Simulation summary

TaMn3Ge2C2 in P3m1 was studied in DFT-PBEsol, where its E_f equals -0.23 eV atom⁻¹.
Within GFN1-xTB (tight binding), ordered Sn0.3Ge0.1Si0.6 in R3m is found to have a compression modulus of 68 GPa.
Within r2SCAN+D3(BJ), Mg2Cd2TeS3 in Cm (remark: doubtful) is found to have a harmonic average of the effective mass of holes over crystal directions of 0.524 m0.
GaAlBSb3 in Imm2 was studied in MACE-MPA-0 (machine-learned potential), where its Θ_D (elastic) equals 248.2 K.
Within DFT (LDA), ordered Zr0.5Ti0.5S2 in P-3m1 (-0.75% biaxial strain in the (0001) plane) is found to have a V/N of 18.8 Å³ per atom.
Within DFT-HSE06, ordered Mg0.25Zn0.75S in R3m is found to have a V/N of 20.6 Å³ per atom.
NbMo5Pt2 in P-4m2 was studied in DFT-PBEsol, where its E_f equals -0.18 eV atom⁻¹.
β-zirconium monosilicide (+1% biaxial strain in the (010) plane) was studied in MACE-MPA-0 (machine-learned potential) (remark: without LO-TO splitting), where its highest-frequency Γ mode without LO–TO splitting equals 333 cm-1.
RbBaF3 in R3c was studied in PET-MAD-S 1.6 (machine-learned potential), where its C44 equals 12.76 GPa, its Poisson's ratio from the Hill-averaged bulk and shear moduli equals 0.341, its longitudinal sound speed in the polycrystalline material equals 3.346 km s⁻¹, its S-wave velocity of the polycrystalline material equals 1.643 km s⁻¹ and its Θ_D (elastic) equals 191.8 K.
Within DFT-r2SCAN, CsCl-type AuMg (+1.5% biaxial strain in the (001) plane) is found to have a frequency of the lowest Γ-point optical mode (negative values denote imaginary frequencies) of 193.8 cm-1.
NiAs-type IrSn in P63/mmc (at 1.5 GPa) was studied in r2SCAN+SOC, where its DOS within ~0.2 eV of E_F equals 0.429 states/eV per atom and its mean Fermi velocity ⟨v_F⟩ equals 6.954 10⁵ m/s.
NbRuGe in P-6m2 was studied in rev-vdW-DF2, where its E_f equals -0.32 eV atom⁻¹.
FeB-type hafnium monosilicide in Pnma was studied in DFT-PBEsol, where its Θ_D (elastic) equals 405.8 K.
Cd2Zn5O7 in R3m was studied in DFT-PBEsol (remark: doubtful: two programs disagree under PBEsol), where its κ_l,avg (300 K) equals 10.42 W/m·K, its phonon thermal conductivity κ_ph in the plane normal to c at 300 K equals 12.73 W/m·K, its lattice contribution to the c-axis thermal conductivity at 300 K equals 5.789 W/m·K and its isotropic average of the lattice thermal conductivity tensor at 300 K in the absence of isotopic disorder equals 10.95 W/m·K.
Ge5HfN8 in R-3m was studied in DFT (LDA), where its V/N equals 10.4 Å³ per atom.
Within DFT-r2SCAN, Hf4RhCu in P4/mmm is found to have a DOS within ~0.2 eV of E_F of 0.559 states/eV per atom, a Drude plasma energy ħω_p averaged over directions of 3.816 eV, an in-plane Drude plasma frequency of 4.255 eV, a bare c-axis plasma frequency ω_p,c of 2.734 eV, an orientationally averaged ρλ figure of merit of 15.36 10⁻¹⁶ Ω m² and a ρλ figure of merit for basal-plane transport of 12.45 10⁻¹⁶ Ω m².